DFT results

According to r²SCAN+rVV10, the reaction Si-C + NH3 → Si-NH2 + H-C of one molecule with one Si-C bond in amorphous SiBCN (hydrogen content 8 at.%, cell composition Si28B24N54C8H10) (at one 1.88 Å bond picked as typical, with the attacked Si bonded to 3 N and 1 C, and the leaving C to 1 B and 3 Si at angles of 77°, 99° and 115° to the bond, at the transition state) (remark: the glass is a bond-switching model; other bonds change too; the highest of 2 saddles; the H passes by way of another atom; a higher saddle may lie on the way; the search may have missed a lower form) has a net charge on the attacked Si by Bader partitioning of 3.04 e, a Bader effective charge of the departing C atom of -2.55 e, a net Bader charge on the reacting molecule's N of -1.48 e and a Bader charge on the transferred H atom of 0.43 e. According to r²SCAN+rVV10, the reaction Si-H + HBr → Si-Br + H2 of one molecule with one Si-H bond in hydrogenated amorphous silicon carbon nitride (SiCN:H) with 39 at.% H (model composition Si36N22C28H54) (at one 1.49 Å bond picked for a low product, with the attacked Si bonded to 1 H and 3 N, and the leaving H to 1 Si, at the transition state) (remark: the glass is a bond-switching model; other bonds change too) has a net charge on the attacked Si by Bader partitioning of 2.96 e, a Bader effective charge of the departing H atom of -0.16 e, a net Bader charge on the reacting molecule's Br of -0.70 e and a Bader charge on the transferred H atom of 0.11 e. According to r²SCAN+rVV10, the reaction Si-C + NH3 → Si-NH2 + H-C of one molecule with one Si-C bond in hydrogenated amorphous silicon carbide (a-SiC:H, 42 at.% H, Si40C44H60 cell) (at one 1.91 Å bond picked as typical, with the attacked Si bonded to 4 C, and the leaving C to 1 H and 3 Si at angles of 107°, 111° and 115° to the bond, before the molecule comes) (remark: the glass is a bond-switching model) has a net charge on the attacked Si by Bader partitioning of 2.74 e and a Bader effective charge of the departing C atom of -2.11 e. According to r²SCAN+rVV10, the reaction Si-CH3 + H2 → Si-H + CH4 of one molecule with one Si-CH3 bond in Si27C18O45H54 model of organosilicate glass (SiCOH) with a methyl-to-silicon ratio of 2:3 (at one 1.83 Å bond picked as typical, with the attacked Si bonded to 3 O and 1 C, and the leaving C to 3 H and 1 Si at angles of 109°, 110° and 113° to the bond, before the molecule comes) (remark: the glass is a bond-switching model) has a net charge on the attacked Si by Bader partitioning of 3.15 e and a Bader effective charge of the departing C atom of -0.70 e. At the r²SCAN+rVV10 level, the reaction Si-O + CH3OH → Si-OCH3 + H-O of one molecule with one Si-O bond in amorphous SiO2 (at one 1.63 Å bond picked as typical, with the attacked Si bonded to 4 O, and the leaving O to 2 Si at an angle of 126° to the bond, in the product) (remark: a learned potential made the glass) shows a net charge on the attacked Si by Bader partitioning of 3.26 e, a Bader effective charge of the departing O atom of -1.50 e, a net Bader charge on the reacting molecule's O of -1.37 e and a Bader charge on the transferred H atom of 0.68 e. According to r²SCAN+rVV10, the reaction Si-CH3 + HF → Si-F + CH4 of one molecule with one Si-CH3 bond in methyl-terminated OSG (SiCOH) with Me/Si = 1.0 (Si22C22O33H66 cell) (at one 1.84 Å bond picked as typical, with the attacked Si bonded to 3 O and 1 C, and the leaving C to 3 H and 1 Si at angles of 110°, 111° and 113° to the bond, with the molecule beside it, before it reacts) (remark: the glass is a bond-switching model) has a net charge on the attacked Si by Bader partitioning of 3.15 e, a Bader effective charge of the departing C atom of -0.74 e, a net Bader charge on the reacting molecule's F of -0.79 e and a Bader charge on the transferred H atom of 0.74 e. At the r²SCAN+rVV10 level, the reaction Si-C + NH3 → Si-NH2 + H-C of one molecule with one Si-C bond in amorphous SiOCN (hydrogen content 11 at.%, cell composition Si40O40N18C10H14) (at one 1.89 Å bond picked for a low transition state, with the attacked Si bonded to 2 O, 1 N and 1 C, and the leaving C to 2 H and 2 Si at angles of 101°, 111° and 118° to the bond, before the molecule comes) (remark: the glass is a bond-switching model) shows a net charge on the attacked Si by Bader partitioning of 3.09 e and a Bader effective charge of the departing C atom of -1.39 e. At the r²SCAN+rVV10 level, the reaction Si-OH + HF → Si-F + H2O of one molecule with one Si-OH bond in amorphous SiO2 with one OH group to six Si (modelled as Si36O75H6) (at one 1.61 Å bond picked as typical, with the attacked Si bonded to 4 O, and the leaving O to 1 H and 1 Si at an angle of 127° to the bond, with the molecule beside it, before it reacts) (remark: the glass is a bond-switching model) shows a net charge on the attacked Si by Bader partitioning of 3.26 e, a Bader effective charge of the departing O atom of -1.47 e, a net Bader charge on the reacting molecule's F of -0.79 e and a Bader charge on the transferred H atom of 0.74 e. At the r²SCAN+rVV10 level, the reaction Si-H + HF → Si-F + H2 of one molecule with one Si-H bond in hydrogenated amorphous silicon carbon nitride (SiCN:H) with 21 at.% H (model composition Si46N32C26H28) (at one 1.49 Å bond picked for a low transition state, with the attacked Si bonded to 1 H, 1 N and 2 C, and the leaving H to 1 Si, before the molecule comes) (remark: the glass is a bond-switching model) shows a net charge on the attacked Si by Bader partitioning of 2.78 e and a Bader effective charge of the departing H atom of -0.68 e.